| Formula | Case | Theory | Remark | Result |
|---|---|---|---|---|
| a free-standing (001) film of 6 cation layers cut from polar orthorhombic (Pca21) Hf0.5Zr0.5O2 | polar axis c, Hf and Zr in alternate planes, with 1 HF taken up on each face per 26 Å² cell, faces named by its polarization as cut | r²SCAN+rVV10 | not checked against measurements; the film left that phase as it relaxed, and what it became depends on the search; rough, as the bare film leaves this phase | energy change from the bare film (per HF taken up, negative if favorable) -2.079 eV |
| a free-standing (100) film of 8 cation layers cut from tetragonal (P42/nmc) ZrO2 | indexed on a 3.6 × 3.6 × 5.2 Å cell, with 3 HCl taken up on each face per 37 Å² cell | LDA on r²SCAN+rVV10 geometries | not checked against measurements; rough, as the bare film leaves this phase | energy change from the bare film (per HCl taken up, negative if favorable) -1.657 eV |
| a free-standing (111) film of 5 cation layers cut from cubic (Fm-3m) HfO2 | with 4 H2O taken up on each face per 44 Å² cell | LDA on r²SCAN+rVV10 geometries | the same calculation in r2SCAN+rVV10 missed its lab check; the film left that phase as it relaxed, and what it became depends on the search; the bare film was held to its symmetry | energy change from the bare film (per H2O taken up, negative if favorable) -1.431 eV |